DFT results

S incorporated on the Se sublattice in a sheet of MgPSe3 (1-in-24 replacement) was studied in r²SCAN, where its IP equals 6.28 eV.
Within r2SCAN+D4, the (11-20) facet of Ba2AuN (R3m) (t_film = 7.9 Å) is found to have an IP of 2.54 eV.